Simulation summary

Mo₂Ti₄BN (P3̄m1) by GGA-PBE → DOS within ~0.2 eV of EF 1.118 states/eV per atom
IrRuGeSi (P2₁) by WC → DOS within ~0.2 eV of EF 0.714 states/eV per atom
Ag₂BeSiC₂ (P6̄m2) by r²SCAN+rVV10 → DOS within ~0.2 eV of EF 0.250 states/eV per atom
WZrTe₈ (P422) by GGA-PBE → DOS within ~0.2 eV of EF 0.285 states/eV per atom
SnZrSe₄, 2D sheet, +1.6% biaxial strain in its plane by GGA-PBEsol → DOS within ~0.2 eV of EF 0.208 states/eV per atom, strain energy per atom 4.309 meV/atom, mean in-plane 2D stress (positive = tensile) 1.049 N/m
TiNbRu2 (Fm-3m) by GGA-PBE (remark: doubtful) → DOS within ~0.2 eV of EF 0.870 states/eV per atom
In₂RhMn (Fm3̄m), at 3 GPa by LDA (VWN) → DOS within ~0.2 eV of EF 0.909 states/eV per atom, mean Fermi velocity ⟨vF⟩ 3.315 10⁵ m/s, spin polarisation of the electronic states near the Fermi level -47.12 %, maximum local spin moment 3.383 μ_B
molybdenum (Mo) (Im3̄m), +0.8% biaxial strain in the (001) plane by GGA-PBE → DOS within ~0.2 eV of EF 0.629 states/eV per atom, mean Fermi velocity ⟨vF⟩ 7.758 10⁵ m/s, strain energy per atom 3.250 meV/atom, ⟨σ∥⟩ (tension positive) 4.140 GPa
SnCuNi₂ (Ama2), -0.5% biaxial strain in the (001) plane by GGA-PBEsol → DOS within ~0.2 eV of EF 0.575 states/eV per atom, strain energy per atom 0.453 meV/atom, ⟨σ∥⟩ (tension positive) -1.276 GPa
NbMoCN (P3m1), +1.5% uniaxial strain along [0001] by GGA-PBE → DOS within ~0.2 eV of EF 0.358 states/eV per atom, mean Fermi velocity ⟨vF⟩ 3.196 10⁵ m/s
HfTiSi4 (Amm2) by GGA-PBE → DOS within ~0.2 eV of EF 0.237 states/eV per atom
Pd₂SrGe₂ (I4/mmm), at 8 GPa by r²SCAN → DOS within ~0.2 eV of EF 0.540 states/eV per atom
SrPd2Ga2 (I4/mmm) by DFT-LDA (remark: doubtful: it relaxed to a cell whose proportions differ from the given one's by over 8%) → DOS within ~0.2 eV of EF 0.581 states/eV per atom
Nb2CSi (R-3m), at 15 GPa by RPBE → DOS within ~0.2 eV of EF 0.639 states/eV per atom, mean Fermi velocity ⟨vF⟩ 4.746 10⁵ m/s
NiCoSi₄ (P4/mmm), +1.5% uniaxial strain along [001], other dimensions held by AM05 → DOS within ~0.2 eV of EF 0.190 states/eV per atom, strain energy per atom 2.191 meV/atom, uniaxial normal stress (compression negative) 3.747 GPa
NbCuK₂O₄ (P6̄m2) by GGA-PBE → DOS within ~0.2 eV of EF 0.185 states/eV per atom
bcc palladium by GGA-PBEsol → DOS within ~0.2 eV of EF 1.240 states/eV per atom, mean Fermi velocity ⟨vF⟩ 4.937 10⁵ m/s, total energy with respect to the I4/mmm structure 4.49 meV/atom
Au₂LiNa (P4/mmm), at 2 GPa by GGA-PBE → DOS within ~0.2 eV of EF 0.267 states/eV per atom
Si₇C (P4̄3m), +0.8% biaxial strain in the (111) plane by GFN1-xTB (tight binding) → DOS within ~0.2 eV of EF 0.140 states/eV per atom, strain energy per atom 1.597 meV/atom, ⟨σ∥⟩ (tension positive) 1.683 GPa
Ca2ZrVS6 (P-3m1) by GGA-PBE → DOS within ~0.2 eV of EF 0.397 states/eV per atom, spin polarisation of the electronic states near the Fermi level 54.94 %, maximum local spin moment 0.624 μ_B
NiCoSi₂ (P4/mmm) by GGA-PBE → DOS within ~0.2 eV of EF 0.566 states/eV per atom, mean Fermi velocity ⟨vF⟩ 3.963 10⁵ m/s, isotropically averaged Drude plasma energy 5.347 eV, ab-plane unscreened plasma frequency 5.500 eV, c-axis Drude plasma frequency 5.027 eV, ρ × λ (directional average) 8.866 10⁻¹⁶ Ω m²
GeSi₃C₃Sn (Pm) by MS2 → DOS within ~0.2 eV of EF 0.178 states/eV per atom
InAuYMg (F4̄3m) by GGA-PBE → DOS within ~0.2 eV of EF 0.346 states/eV per atom, mean Fermi velocity ⟨vF⟩ 8.215 10⁵ m/s
Ni₂GeSi (Pmn2₁), -3.6% uniaxial strain along [100] by RPBE → DOS within ~0.2 eV of EF 0.336 states/eV per atom
NbTaK₂S₆ (P4/m), at 6 GPa by GGA-PBE → DOS within ~0.2 eV of EF 0.246 states/eV per atom
Au3Ag2Sn (C2/m), on the lattice of Au3In2Sn by GGA-PBEsol (remark: doubtful) → DOS within ~0.2 eV of EF 0.302 states/eV per atom
2H-tantalum disulfide by PBE+D3(BJ) → DOS within ~0.2 eV of EF 0.739 states/eV per atom
Ga₃InTe₄ (P3m1) by PBE+D4 → DOS within ~0.2 eV of EF 0.021 states/eV per atom
silicon carbide (SiC) (P3m1), at 2 GPa by GFN1-xTB (tight binding) (remark: doubtful: it relaxed to a cell whose proportions differ from the given one's by over 8%) → DOS within ~0.2 eV of EF 0.202 states/eV per atom
Ni₃IrSiGe₃ (Pm) by vdW-DF-cx → DOS within ~0.2 eV of EF 0.310 states/eV per atom
As2SeTe2 (C2/m), on the lattice of Sb2SeTe2 by DFT-LDA (remark: doubtful) → DOS within ~0.2 eV of EF 0.141 states/eV per atom
Nb₂TaCN₂ (C2) by SCAN (remark: doubtful: the k-mesh, or the interpolation on it, may be too coarse) → DOS within ~0.2 eV of EF 0.415 states/eV per atom